Computed values

Crystal, Space group, System, Method, Result
In3SbO7, No. 62, ISPIN = 1, HSE06, ΔEf -1.53 eV atom⁻¹
Ti3W2O12, No. 60, Zn_{i} center, "the study of a defect (r2SCAN, against HSE06's band edges, with one trapped carrier's self-interaction removed)", "defect formation energy E_f (EF at midgap, most favorable chemical potentials) -1.48 eV; midgap interstitial formation energy E_form relative to the elemental phase -2.78 eV"